{"compound": "amorphous SiO₂ with 4.1 OH/nm²", "system": "reaction O-H* + O-Cu(hfac)* → (O)2Cu* + Hhfac (later ligand exchange; following O-H* + Cu(hfac)2 → O-Cu(hfac)* + Hhfac; the grafted Cu is bonded to one O and one OH of the surface), 1.45 nm² cell", "method": "ωB97M-V//r2SCAN+rVV10", "remark": "not checked against measurements; may be largely strain; one patch of a glass that a learned potential made", "reaction energy (to the separated products) [eV]": 1.84, "reaction energy (to the adsorbed products, before desorption) [eV]": 0.92, "desorption energy of the gaseous product [eV]": 0.93}
{"compound": "hydroxylated m-HfO₂(1̄11) surface (OH coverage: 2.3 nm⁻² terminal, 2.3 nm⁻² bridging)", "system": "band of the C-H stretch of CH bonded to two C and Hf (10 modes per cell) at the reacting site after the step O-H* + HfCp2Cl2 → O-Hf(C5H5)2Cl* + HCl, 1.3 nm² cell", "method": "rev-vdW-DF2", "remark": "not checked against measurements; the product may have lower forms", "infrared intensity (per cell, field normal to the surface) [km/mol]": 19}